Calculated properties

Within r²SCAN, Ir₃RhSn₄Sr₂ (P4̄m2) is found to have a width of hyperbolic range of 0.00 eV and a mean interband ε2 from 800 to 2500 nm of 42.
S₂Sc₃ (R3̄m) was studied in r²SCAN, where its width of hyperbolic range equals 0.00 eV and its mean interband ε2 from 800 to 2500 nm equals 32.
La6ZnSe5 (C2/m) was studied in r²SCAN+rVV10, where its width of hyperbolic range equals 0.00 eV and its mean interband ε2 from 800 to 2500 nm equals 26.
Within r²SCAN, Nb₁₁W (Immm) is found to have a width of hyperbolic range of 0.00 eV and a mean interband ε2 from 800 to 2500 nm of 20.
Within r²SCAN, Sc4RhCu3 (Pmmm) is found to have a width of hyperbolic range of 0.00 eV and a mean interband ε2 from 800 to 2500 nm of 19.
Within r²SCAN, Sr2Ni5Zn5 (Pmmm) is found to have a width of hyperbolic range of 0.00 eV and a mean interband ε2 from 800 to 2500 nm of 35.
Ag₂Ga₈Pd₃ (P2/m) was studied in r²SCAN, where its width of hyperbolic range equals 0.00 eV and its mean interband ε2 from 800 to 2500 nm equals 55.
Within r²SCAN, Y2Ni4GeSi3 (P-4m2) is found to have a width of hyperbolic range of 0.00 eV and a mean interband ε2 from 800 to 2500 nm of 28.